Computed values

crystal, space group, case, functional, remark, result
ScBi2AlO6, P-6m2, -, GGA-PBE, -, hole effective mass (harmonic mean over directions) 1.443 mₑ; G_VRH 45.70 GPa; E_VRH 124.0 GPa; elastic stiffness c11 178.6 GPa; elastic stiffness c12 125.4 GPa
SnGeSi2O8, P3, at 2 GPa, GGA-PBEsol, doubtful, hole effective mass (harmonic mean over directions) 2.425 mₑ
WMo3S3Te5, Pm, -, rev-vdW-DF2, doubtful, hole effective mass (harmonic mean over directions) 2.127 mₑ
In3GaO6, R3, "+2.4% biaxial strain in the (11-20) plane, other dimensions held", GGA-PBEsol, doubtful, hole effective mass (harmonic mean over directions) 1.548 mₑ; strain energy 15.27 meV/atom
Ga8Te2Se3S3, P3m1, -, revPBE+D3(BJ), -, hole effective mass (harmonic mean over directions) 0.291 mₑ
InGaAl2Sb4, P-42m, -, GGA-PBEsol, -, hole effective mass (harmonic mean over directions) 0.092 mₑ
B-tantala, C2/c, shear strain of +4.5% between the [001] and [010] directions, r2SCAN meta-GGA, -, hole effective mass (harmonic mean over directions) 4.125 mₑ; strain energy 10.67 meV/atom; σ_shear 6.249 GPa
WMoS4, -, "two-dimensional crystal, both in-plane lattice constants changed by +1%", r2SCAN meta-GGA, -, hole effective mass (harmonic mean over directions) 1.955 mₑ; strain energy 3.068 meV/atom; mean in-plane stress (σxx + σyy)/2 (negative in compression) 1.768 N/m
LaScO3, R-3c, at 2 GPa, SCAN, -, hole effective mass (harmonic mean over directions) 0.861 mₑ
Pb2ZrTiO6, Imm2, -, GGA-PBEsol, -, hole effective mass (harmonic mean over directions) 0.504 mₑ
Sn2SiGe7C10, C2, shear strain of +2.25% between the [100] and [001] directions, r2SCAN meta-GGA, -, hole effective mass (harmonic mean over directions) 0.362 mₑ
Pb2ZrSnO6, P4mm, using the Pb2ZrTiO6 cell parameters, GGA-PBEsol, -, hole effective mass (harmonic mean over directions) 0.586 mₑ